WOCl4 + SiHCl3 → WO(SiCl3)Cl3 + HCl silylation transition state in the gas phase, singlet path by ωB97X-D3(BJ) → W-Cl distance (breaking bond) 2.64 Å, W-Cl Mayer bond order (breaking bond) 0.53, H-Si distance (breaking bond) 1.74 Å, H-Si Mayer bond order (breaking bond) 0.36, W-Si distance (forming bond) 2.86 Å, W-Si Mayer bond order (forming bond) 0.46
amorphous SiBCN containing 8 atomic percent hydrogen (modeled as Si28B24N54C8H10), reaction B-C + H2 → B-H + H-C of one molecule with one B-C bond, at one 1.57 Å bond picked as typical, with the attacked B bonded to 2 N and 1 C, and the leaving C to 2 B and 2 Si at angles of 108°, 113° and 114° to the bond by r2SCAN+rVV10 (remark: this method missed its lab check on reaction energies; the glass is a bond-switching model; this glass's gap and easiest reactions may be those of defects) → reaction energy (from the free gas and the empty glass, negative if favourable) 0.03 eV
scission of surface-bound B2 to 2 surface-bound B atoms on the Al/Co termination of CoAl(110) by RPBE//rev-vdW-DF2 (remark: not checked against measurements; the surface itself rearranges) → reaction energy (each species adsorbed separately) -1.09 eV
gas-phase reaction SnF4 + NH3 → SnF3(NH2) + HF by transition-state theory on ωB97M-V//PBE0-D3(BJ) (remark: not checked against measurements; the saddle lies below the separated products; the reactants first form a complex; the barrier from the reactants' complex may be much higher) → log10 of the rate per molecule in s⁻¹ under 100 Pa of the co-reactant (200 °C) 3.3, log10 of the rate per molecule in s⁻¹ under 100 Pa of the co-reactant (300 °C) 3.3, log10 of the rate per molecule in s⁻¹ under 100 Pa of the co-reactant (400 °C) 3.2
SrZnSi (space group P63/mmc), r2SCAN structure by DFT-HSE06 → mean Fermi velocity 4.23 ×10⁵ m/s
dissociation of adsorbed OH into H* and O* on Rh(111) at an O precoverage of 11.9 nm⁻², 1.01 nm² cell by RPBE//rev-vdW-DF2 → activation barrier from the adsorbed reactant 1.60 eV, reverse activation barrier from the separately adsorbed products 0.96 eV, energy of the transition state less that on the clean surface, both relative to the gas 1.36 eV
amorphous In-Ga-Zn-O (In:Ga:Zn = 2:3:1), In atom (bonded to 5 O; to 6 O without the defect; 2.80 Å from the defect) at an O vacancy holding one H (charge -1; as H on metal; the missing O was bonded to 1 In, 2 Ga and 1 Zn; nearest metals Zn at 1.5 Å, Ga at 1.8 Å, Ga at 2.1 Å, Zn at 2.6 Å and In at 3.6 Å) by DFT-r2SCAN (remark: not checked against measurements; a learned potential made the glass; metals trap two of the electrons, and in HSE06 such forms are almost never as stable as charge +1; without the cell's charged background, about 0.2 eV higher per unit of positive charge; with the core hole its sign may differ) → initial-state In 1s binding-energy shift (relative to its element's mean in the defect-free film) 0.01 eV, initial-state In 1s binding-energy shift (relative to the same atom without the defect) 0.05 eV
Si28B6P4O75 model of BPSG with three B and two P for every 14 Si, reaction B-O + HCl → B-Cl + H-O of one molecule with one B-O bond, at one 1.36 Å bond picked as typical, with the attacked B bonded to 3 O, and the leaving O to 1 B and 1 Si at an angle of 137° to the bond by rev-vdW-DF2 on r2SCAN+rVV10 geometries (remark: not checked against measurements; the glass is a bond-switching model) → energy of the molecule beside the bond before it reacts (relative to the free gas and the empty glass) 0.02 eV
Mo(110) slab with a p(2×1) array of O adatoms in threefold-coordinated hollows (½ monolayer), C atom (bonded to 2 H, C and S) of intact adsorbed HexSH, coverage 0.89 per nm² by r2SCAN ΔSCF on r2SCAN+rVV10 geometries (remark: its lab check passed, but had no case like this; at best metastable, as a reacted form is lower) → core-level C 1s binding energy (from the Fermi level, calibrated to one measured line) 285.15 eV
amorphous Al2O3 on an amorphous SiO2 substrate, Si atom (bonded to 3 O at 1.64 to 1.73 Å and 1 Al at 2.43 Å; 3.1 Å from the defect's centre; 0.4 Å into the amorphous Al2O3 from the interface) at an O vacancy with added H (charge -1; 1.2 Å into the amorphous Al2O3 from the interface) in a stack by DFT-HSE06 (remark: one small model of the interface; atoms move off their sites) → intrinsic-atomic-orbital (IAO) charge of Si (ground state) 1.18 e
GeHCl2 → GeCl2 + H (gas phase) by r2SCAN-D4//ωB97X-D3(BJ) (remark: not checked against measurements) → bond dissociation energy at 0 K 1.40 eV
a-Al2O3 (7.2 OH/nm²), reaction [C2H5S2]* + MoO2Cl2 → Cl* + [C2H5S2]MoO2Cl at a full inhibitor layer of 1,2-ethanedithiol (bound by ethanedithiol + OH* → C2H5S2* + H2O; 2.7 per nm²), 1.11 nm² cell, gas at 10 Pa by transition-state theory on rev-vdW-DF2//r2SCAN+rVV10 (remark: not checked against measurements; in the adsorbed product the ligand only bridges to the surface; one patch of a glass that a learned potential made; the separated products may be too high; the slab has a lower form; with estimated vibrations) → Arrhenius activation energy of desorption of the gaseous product (400 °C) 0.98 eV, log10 of the rate constant of desorption of the gaseous product in s⁻¹ (400 °C) 12.7
solid SiCl4, molecular crystal, space group P21/c, 4 formula units per primitive cell, hypothetical packing copied from the Ge analogue by PBE0-D4//rev-vdW-DF2 (remark: the same calculation in rev-vdW-DF2 missed its lab check on differences between like compounds; melting and decomposition are ignored) → log10 of the vapor pressure in Pa (-100 °C) -1.8, log10 of the vapor pressure in Pa (-50 °C) 1.5, log10 of the vapor pressure in Pa (0 °C) 3.6, log10 of the vapor pressure in Pa (25 °C) 4.4, sublimation temperature at a vapor pressure of 1 Torr 235 K
a-Si3N4 slab terminated by NH2 (4.3 nm⁻²) and NH (4.3 nm⁻²), bis(cyclopentadienyl)cobalt adsorbed, 1.16 nm² cell by rev-vdW-DF2//r2SCAN+rVV10 (remark: not checked against measurements; one patch of a glass that a learned potential made; the slab has a lower form) → molecular adsorption energy (negative if bound) -0.63 eV
bare amorphous InGaZnO4, C atom (in C2H8NSi; bonded to 3 H and N; C-N 1.48 Å) of reacted SiH3(NMe2) (split into C2H8NSi (on O and Zn) and H (on Ga)), coverage 0.86 per nm² by PBEsol ΔSCF on r2SCAN+rVV10 geometries (remark: its lab check passed, but had no case like this; one small patch, and a learned potential made the glass; other products may be lower) → core-level C 1s binding energy (from the vacuum level of the adsorbate-free surface, calibrated to one measured line) 291.93 eV
MoSi2 (space group I4/mmm), C11b structure, in hydrostatic tension by DFT-PBEsol → hydrostatic tensile stress (at 12% mean linear strain) 33.5 GPa, hydrostatic tensile stress (at 14% mean linear strain) 33.0 GPa
4H-silicon carbide, (N_i + N_i) complex, 4H polytype, charge +1, spin 1/2, about C1 symmetry, nucleus: Si with 4 C at 1.85 to 1.90 Å, 2.78 Å from the atom with the most spin by PBEsol on HSE06 geometries (remark: this charge is never the stable one) → net spin on the atom (in its Voronoi cell) 0.061 electrons
Si(nPr)(OMe)3 adsorbed on hydroxylated monoclinic HfO2(-111), with 2.3 terminal OH and 2.3 bridging OH per nm², coverage 0.76 per nm², intact by ωB97M-V//r2SCAN+rVV10 (remark: not checked against measurements) → adsorption energy (negative if bound) -2.39 eV
Mo–O bond cleavage in MoO2(OH)-OMoO2OH (a cluster model of MoO3) by NH3 in aqueous solution, 3 further explicit waters, etchant at 1 mol/L, a path on which the metal first binds the new group by r2SCAN-D4/SMD//B3LYP-D4 (remark: this method missed its lab check; includes the metal's uptake of water; the metal may hold too few waters; forms with a further bridge, which can be much lower, were left out) → Gibbs energy of the reactant complex relative to the separated reactants (25 °C) -73.3 kJ/mol, Gibbs energy of the first transition state relative to the separated reactants (Mo-N forms and H transfer, 25 °C) 2.1 kJ/mol, Gibbs energy of the intermediate relative to the separated reactants (with the bond whole and a new group other than water on the metal, 25 °C) -31.8 kJ/mol, Gibbs energy of the product complex relative to the separated reactants (25 °C) -6.7 kJ/mol
Ni(cyclo[CCHCHCHCH])(NO) adsorbed on Al/Ni-terminated NiAl(110) by rev-vdW-DF2 → longest Ni-C bond length within the adsorbate 2.15 Å, longest C-C bond length within the adsorbate 1.47 Å, Ni-N bond length within the adsorbate 1.86 Å, N-O bond length within the adsorbate 1.41 Å
N vacancy near the interface of SiO2 on the polar faces of GaN, 5.9 Å into the GaN from interface 2, the N face, (000-1), of GaN against SiO2, total charge +2, reaction: H in the N vacancy → the vacancy + H on a nearby anion by DFT-HSE06 (remark: one path at one site in one model; not checked against measurements) → forward barrier 2.25 eV, reverse barrier 1.37 eV, reaction energy (final less initial state) 0.89 eV
fully passivated Si(100)-2×1 with one NH2 on each dimer atom along one side of the row and one H on each along the other, band of the symmetric N-H stretch of NH2 bonded to Si (2 modes per cell) at the reacting site after the step N-H* + HfCl4 → N-HfCl3* + HCl, 1.2 nm² cell by DFT-PBEsol (remark: not checked against measurements; the product may have lower forms; rough, from few k-points) → infrared intensity (per cell, summed over both in-plane directions) 39 km/mol
near-interface Ge dangling bond with three O back-bonds at GeO2/Ge(001), 3.7 Å into the amorphous GeO2 from interface 2, total charge 0, reaction: Ge• + NH3 → Ge-NH2 + H by RPBE (remark: one path at one site in one model; the bonds that change differ from those named; an end point may not be fully relaxed; no saddle lies above both ends; not checked against measurements) → energy of the transition state relative to the neutral dangling bond alone and NH3 in the gas 2.27 eV
wz-GaN:Ca,Ti with 16.7% Ca and 16.7% Ti as percentages of all cation sites, (0001) film at +2% biaxial strain, one quasi-random Ga32Ca8Ti8N48 cell by r2SCAN+rVV10 (remark: not checked against measurements) → lattice constant a 3.366 Å, lattice constant c 5.148 Å